Simulation summary

Crystal	Space group	Case	Theory	Result
A15 Ta3Ge	Pm-3n	(110) surface	DFT (r2SCAN)	surface energy γ 2.15 J/m2
Ti4GaC3 MAX phase	-	-	DFT (r2SCAN)	rms group velocity of electrons at the Fermi energy 4.58 10⁵ m/s; unscreened plasma frequency along a 3.66 eV; ωp,b 3.66 eV; intraband plasma frequency for c-axis polarisation 1.64 eV
CsVS2	I-42d	-	DFT (r2SCAN)	ΔEf -1.28 eV per atom
NaHf4TiCo5Sb4Te2	P3m1	-	DFT (r2SCAN)	calculated E_gap 0.27 eV